Simulation summary

Nb5C6 (P63/mcm), on the lattice of Nb5N6 by DFT (LDA) -> ⟨dNN⟩ 2.135 angstrom, mean distance d_avg of the 5 nearest atoms from the C site 2.144 angstrom
In2GaAlP4 (I-4), +2% biaxial strain in the (100) plane, other dimensions held by DFT-PBEsol -> ⟨dNN⟩ 2.441 angstrom, shortest center-to-vertex distance in the Ga coordination polyhedron 2.397 angstrom, maximum first-shell bond length around gallium 2.398 angstrom